DFT results

crystal  space group  theory  average electron effective mass [m0]
Li4OBrI  I4mm, #107  DFT-PBEsol  0.42